ZrO2 in the polar orthorhombic Pca2_1 structure with Al replacing 3.12% and Sc replacing 3.12% of the cations, charge-balanced by vacancies on 1.56% of the O sites, stress-free, Zr30AlScO63 SQS supercell, one configuration / DFT (LDA) / average clamped static dielectric constant: 25.5 / long-axis (a) static dielectric constant, strain-clamped: 21.7 / constant-strain static dielectric constant, b-axis component: 26.3 / static dielectric tensor component ε_33 at fixed strain, with 3 along the polar axis c: 28.6